Calculations on the removal of one surface atom as SiH3(g) on Si(111), with one H on each top Si atom, after adsorbing 5.2 H per nm² (1.15 nm² cell) with HSE06//r2SCAN+rVV10 (remark: not checked against measurements; a rebuilt layer, which a real surface needn't reach; an upper bound) yield a lowest-energy removal cost among the sites examined, any ligands taken off the surface of 2.93 eV.